Q: What does r2SCAN+rVV10 give for K$_3$SbSeS$_3$ (#161)?
A: The formation energy is -1.07 eV atom⁻¹.

Task: estimate the DFT (r2SCAN) result for Pb$_3$FeLa$_5$ (#193).
Answer: formation energy -0.52 eV atom⁻¹

Task: estimate the DFT (r2SCAN) result for SnGaCu$_6$ (#187).
Answer: formation energy -0.02 eV atom⁻¹

Q: What does DFT (r2SCAN) give for Ga$_4$PdIrY$_2$ (#38)?
A: The formation energy is -0.84 eV atom⁻¹.

Task: estimate the DFT (r2SCAN) result for Ni$_5$HfB$_2$ (#71).
Answer: formation energy -0.46 eV atom⁻¹

Task: estimate the DFT (r2SCAN) result for Ga$_2$CoLa$_2$ (#12).
Answer: formation energy -0.47 eV atom⁻¹

Task: estimate the DFT (r2SCAN) result for SnRh$_5$P (#123).
Answer: formation energy -0.46 eV atom⁻¹

Q: What does DFT (r2SCAN) give for Cu$_2$Pd$_5$Th (#139)?
A: The formation energy is -0.56 eV atom⁻¹.